DFT results

When trigonal MgScHf [#156] is calculated with r²SCAN, the formation energy is 0.03 eV per atom.